r2SCAN+rVV10 run on SrBeSi (strontium beryllium silicide) (P6₃/mmc, hexagonal) finished: calculated band gap = 0.0 eV
r2SCAN run on LuMnC2 (P63/mmc), no spin finished: density = 9.74 g/cm³, cohesive energy = 5.87 eV/atom, states at Fermi level = 0.817 per eV per atom
r2SCAN+rVV10 run on La₂C₂Cl (C2/c, monoclinic) finished: spin polarisation of the current, negative for the minority spin = 0.0 %, root-mean-square Fermi velocity = 4.93 10⁵ m/s, lowest plasma frequency of any direction = 0.53 eV, resistivity times mean free path = 38.3 10⁻¹⁶ Ω m², resistivity times mean free path, along the best axis = 17.9 10⁻¹⁶ Ω m², resistivity times mean free path, along the worst axis = 699.6 10⁻¹⁶ Ω m²
r2SCAN+rVV10 run on MgGa₂Te₂Se₂ (P1, triclinic) finished: formation energy = -0.7 eV/atom
r2SCAN run on MgTa₂C₃ (magnesium tantalum carbide) (Immm, orthorhombic) finished: volume = 11 Å³/atom
r2SCAN run on MgSb (P63/mmc) finished: formation energy = -0.2 eV/atom
r2SCAN+rVV10 run on NaLiBeI₄ (sodium lithium beryllium iodide) (I4̄, tetragonal) finished: volume = 37 Å³/atom
DD-r2SCANH run on Na₂MgSiS₄ (C2, monoclinic) finished: calculated band gap = 5.7 eV
r2SCAN run on Mg2SnO4 (Pbam) finished: hole mass in the heaviest direction = 3.977 mₑ, holes' distance to the next band at their edge = 0.28 eV
HSE06 run on potassium tetrahydridoborate (P6₃mc, hexagonal) finished: calculated least direct gap = 7.37 eV
r2SCAN+rVV10, from the Fermi surface run on NaSn2As2 (R-3m) finished: mean plasma frequency = 2.74 eV
r2SCAN run on Li₅Nb₅W₃O₂₄ (lithium niobium tungsten oxide) (R3, rhombohedral) finished: hydrostatic piezoelectric coefficient = 9.6 pC/N, least principal strain coefficient in a field along the polar axis = 0.1 pC/N, largest piezoelectric shear coefficient = 165.9 pC/N, largest coupling of a shear thickness vibration = 66.7 %
r2SCAN run on KHfF₅ (potassium hafnium fluoride) (Pnma, orthorhombic) finished: volume = 16 Å³/atom
G0W0@r2SCAN run on Ba₂HfWO₇ (barium hafnium tungsten oxide) (Ama2, orthorhombic) finished: least direct gap by G0W0 from r2SCAN = 5.05 eV, excess of the least direct gap over the band gap by G0W0 from r2SCAN = 0.01 eV
r2SCAN run on CaZnPH (P63mc) finished: density = 3.44 g/cm³, energy above competing phases = -54 meV/atom, cohesive energy = 3.15 eV/atom
derived from harmonic phonons (r2SCAN, with PBE+U's Born charges) run on gamma-lithium iron dioxide (I4₁/amd, tetragonal) finished: harmonic heat capacity per volume at 298 K by r2SCAN = 3.62 MJ/(m³·K)
HSE06 run on Ca₆SiN₂Se (P4/mmm, tetragonal) finished: calculated least direct gap = 0.97 eV, density = 2.87 g/cm³, energy above competing phases = 5 meV/atom
optB86b-vdW run on TlAgMgCl₆ (thallium silver magnesium chloride) (P312, trigonal) finished: formation energy = -1.2 eV/atom
r2SCAN+rVV10 run on Y₃CI₄ (C2/m, monoclinic) finished: spin polarisation of the current, negative for the minority spin = 0.0 %, root-mean-square Fermi velocity = 3.20 10⁵ m/s, lowest plasma frequency of any direction = 0.48 eV, resistivity times mean free path = 60.6 10⁻¹⁶ Ω m², resistivity times mean free path, along the best axis = 22.5 10⁻¹⁶ Ω m², resistivity times mean free path, along the worst axis = 594.4 10⁻¹⁶ Ω m²
r2SCAN, from the optical spectrum run on niobium hemicarbide (P3̄m1, trigonal) finished: plasma energy of the free electrons = 3.17 eV
r2SCAN+D4 run on TaCO4 (Cmmm) (remark: without LO-TO splitting) finished: highest zone-center phonon = 1720 cm-1
r2SCAN run on cubic calcium zirconium hexafluoride (Fm3̄m, cubic) finished: magnetic moment = 0.0 μB/atom
DD-r2SCANH with spin-orbit coupling run on MgInGaSe₄ (magnesium indium gallium selenide) (I4̄, tetragonal) finished: excess of the least direct gap over the band gap by DD-r2SCANH = 0.00 eV
r2SCAN run on Y₂RhIn intermetallic (P4/mmm, tetragonal) finished: density = 7.03 g/cm³, cohesive energy = 4.76 eV/atom, states at Fermi level = 0.549 per eV per atom
HSE06 run on K₂Ga₂As₂O₇ (Imm2, orthorhombic) finished: calculated least direct gap = 4.90 eV
PBEsol, of the electrons alone, at long wavelengths run on Sc₂WO₆ (scandium tungsten oxide) (P2₁2₁2₁, orthorhombic) finished: refractive index = 2.333, birefringence = 0.051
r2SCAN+rVV10 run on Na₂SnSeCl₂ (P4/nmm, tetragonal) finished: formation energy = -1.5 eV/atom
r2SCAN+rVV10 run on Na₂TiSe₂S (Imm2, orthorhombic) finished: density = 3.53 g/cm³, cohesive energy = 4.00 eV/atom
r2SCAN run on ThRhBi intermetallic (F4̄3m, cubic) finished: calculated band gap = 0.7 eV
r2SCAN run on NiCuGa (P4mm) finished: volume = 12 Å³/atom
r2SCAN run on cesium orthophosphate (Pmmn, orthorhombic) finished: calculated band gap = 4.6 eV
r2SCAN run on LiGe₂N₃ (Cmc2₁, orthorhombic), gap: HSE06, wavelength: 589, thickness: 500 finished: calculated Kane energy of the transition across the least direct gap = 0.00 eV